Simulation summary

Formula; Symmetry; System; Theory; Remark; Result; experiment
InGa₅AsSb₅; P3m1; -; r²SCAN; -; theoretical smallest direct gap 0.240 eV; -
Bi₆S₂Te₇; C2/m; -4.5% biaxial strain in the (100) plane, other dimensions held; r2SCAN+D3(BJ); -; "energy relative to the unstrained cell 42.24 meV/atom; mean in-plane stress, positive in tension -5.160 GPa"; -
Ir₇Ga₃; C2/m; on the lattice of Co7Ga3; r²SCAN; doubtful: a control may not isolate what it is meant to, or may not be quite as described; density of states within about 0.2 eV of the Fermi level 0.483 states/eV per atom; -
Co₃AgAu₃; I4mm; -; v2-sregTM; -; "density of states within about 0.2 eV of the Fermi level 0.655 states/eV per atom; spin polarisation near the Fermi level -60.93 %; largest spin moment on one atom 1.917 μB"; -
Cd₅ZnS₃Te₃; Cm; -; Stillinger-Weber (force field); -; lowest optical phonon at the zone centre (negative if imaginary) 55.91 cm⁻¹; -
WAu₂; P6/mmm; -; GGA-PBEsol; -; bulk modulus 237 GPa; -
Cu₆MoO₈; Pm-3; -3.6% uniaxial strain along [110]; SevenNet-0 (machine-learned potential); -; volume 11 Å³ per atom; -
Sr₂Nb₂O₇; C2/m; -; r²SCAN; -; "density 3.991 g/cm³; mean distance to the nearest neighbour 1.964 Å; lattice constant a 6.993 Å; lattice constant b 10.27 Å; lattice constant c 5.605 Å; β of the conventional cell 102.2 °"; Sr2Nb2O7 (Cmc21): density = 5.206 g/cm³ (from XRD lattice parameters)
ScGaAlN₃; P3m1; +3.6% shear strain between [0001] and [11-20]; GGA-PBEsol; without LO-TO splitting; top optical phonon 705 cm⁻¹; -
C₁₀H₇I₂NO₃S; P-1; -; SevenNet-0+D3(BJ) (machine-learned potential); "doubtful: it relaxed to a cell whose proportions differ from the given one's by over 8%; without LO-TO splitting"; top optical phonon 2975 cm⁻¹; -
CoNiAu₂Sn₈; Fmmm; -; N12; -; density of states within about 0.4 eV of the Fermi level 0.497 states/eV per atom; -
BaZnInGa2; Imm2; -; HSE; without LO-TO splitting; top optical phonon 184 cm⁻¹; -